gaseous SnHI⁻, doublet, anion of: hydridoiodotin | ωB97X-D3(BJ) | harmonic wavenumber (mode 1 of 3 in ascending order): 160 cm-1 | harmonic wavenumber (mode 2 of 3 in ascending order): 520 cm-1 | harmonic wavenumber (mode 3 of 3 in ascending order): 1631 cm-1
bare Si(001)-2×1, band of the C-Si stretch of SiH bonded to C and two Cl (mixed with the skeletal bend at C bonded to four Si; one mode per cell) at the reacting site after the step SiH2Cl2(g) → SiHCl2* + H* (at the two atoms of one dimer (bare Si and bare C)), 2.4 nm² cell | rev-vdW-DF2 (remark: the product may have lower forms) | harmonic wavenumber: 795 cm-1
α-aluminum(III) oxide, Si-H pair (Si_Al–H_i), charge 0, C1 symmetry, local vibrational mode: the highest of 3, mainly a stretch of Si-H | RPBE at r2SCAN's lattice (remark: the structure may be metastable in r2SCAN) | harmonic wavenumber: 2584 cm-1
wurtzite zinc monoxide, vacancy-H pair (V_Zn–H_i), charge -1, Cs symmetry, local vibrational mode: the 3rd highest of 5 found about its light atoms, a bend or wag of H across its bond to O | RPBE at r2SCAN's lattice (remark: further local modes may be missing) | harmonic wavenumber: 874 cm-1
bixbyite diindium trioxide, Si atom occupying an In lattice site (Si_In), charge +1, S6 symmetry, local vibrational mode: the highest of 3 found about its light atoms, mostly of atoms other than the defect's Si | RPBE at r2SCAN's lattice (remark: its lab check passed, but had no case like this; further local modes may be missing) | harmonic wavenumber: 661 cm-1
(-111) facet of monoclinic HfO2 hydroxylated to 2.3 terminal and 2.3 bridging OH sites per nm², band of the symmetric Hf-O stretch of OH bonded to two Hf (mixed with the symmetric Hf-O stretch of O bonded to two Hf; skeletal bend at Hf bonded to two Cl and three O; one mode per cell) at the reacting site before the step (O)2HfCl2* + H2O → (O)2HfCl(OH)* + HCl (earlier: HfCl4 binds at O-H and loses Cl as HCl, then the grafted group loses Cl as HCl to another O-H), 1.3 nm² cell | PBEsol (remark: such values missed their lab check in r2SCAN+rVV10; less sure, as it couples to atoms that were held) | harmonic wavenumber: 470 cm-1
monoclinic HfZrO4 (hafnium zirconate) (space group Pc), Y-H pair (Y_Hf–H_i), polar orthorhombic phase, Hf and Zr in alternate (001) planes, charge -2, C1 symmetry, local vibrational mode: the 2nd highest of 3 | r2SCAN | harmonic wavenumber: 1198 cm-1 | harmonic wavenumber (D in place of the defect's H): 877 cm-1
α-quartz SiO2 (space group P3221), B on Si's site next to interstitial K, charge 0, C1 symmetry, local vibrational mode: the highest of 2, in a phonon gap | r2SCAN (remark: its lab check passed, but had no case like this; the structure may be metastable in r2SCAN) | harmonic wavenumber: 969 cm-1 | harmonic wavenumber (¹⁰B in place of ¹¹B at the defect's B): 980 cm-1
germanium-I, N-P pair (N_Ge–P_Ge), at the measured lattice, charge 0, C3v symmetry, local vibrational mode: the highest of 3, 2-fold degenerate | HSE06 | harmonic wavenumber (64-site cell, one k-point): 610 cm-1
gaseous RuOF, name: fluorooxoruthenium | ωB97X-D3(BJ) (remark: a ground state's spin is unsure) | harmonic wavenumber (mode 1 of 3 in ascending order): 148 cm-1 | harmonic wavenumber (mode 2 of 3 in ascending order): 655 cm-1 | harmonic wavenumber (mode 3 of 3 in ascending order): 1123 cm-1
gaseous MnI2⁺, quintet, cation of: manganese diiodide | ωB97X-D3(BJ) | harmonic wavenumber (mode 1 of 3 in ascending order): 84 cm-1 | harmonic wavenumber (mode 2 of 3 in ascending order): 230 cm-1 | harmonic wavenumber (mode 3 of 3 in ascending order): 264 cm-1
4H-SiC (space group P63mc), Si on C's site next to interstitial F, 4H polytype, charge +1, Cs symmetry, local vibrational mode: the highest of 2, in a phonon gap | PBEsol at r2SCAN's lattice (remark: its lab check passed, but had no case like this) | harmonic wavenumber: 688 cm-1